the HfSnO4 (100) surface [Cmmm, no. 65] (13.4 Å thick layer) was studied in PBE, where its electron affinity equals 6.27 eV. Within PBEsol, Te substituting for As in β-Mg3As2 [P-3m1] (1 in 12) is found to have a lattice constant a of 4.303 Å, a lattice constant c of 6.745 Å, a mean distance from the doped site to its 7 nearest neighbours of 2.972 Å and a change in volume per atom of 2.938 %.